Calculated properties

DFT-r2SCAN predicts that monoclinic HgBeS2 (Cm) has an average of the 4 shortest interatomic distances from the Be site of 2.146 Å.
DFT-HSE06 predicts that Cd4MgBeSe5Te (Cm) has an average of the 4 shortest interatomic distances from the Be site of 2.392 Å.
DFT-r2SCAN gives monoclinic Be3ZnSe3Te (Pm) an average of the 4 shortest interatomic distances from the Be site of 2.317 Å.
DFT-PBEsol predicts that BeCdHgZnS4 (Pm) has an average of the 4 shortest interatomic distances from the Be site of 2.152 Å.
DFT-HSE06 predicts that monoclinic SnPbBe2SeTe3 (Pm) has an average of the 4 shortest interatomic distances from the Be site of 2.439 Å.